According to SCAN+rVV10, orthorhombic SnGeSe2 (space group Pmmm, no. 47) has an energy relative to the C2/m ordering of 23.20 meV/atom.

According to BEEF-vdW, triclinic Ca2MgTl4Al2 (space group P1, no. 1) (remark: doubtful: it includes the strain energy of another functional's geometry) has an energy relative to the C2/m ordering of 11.00 meV/atom.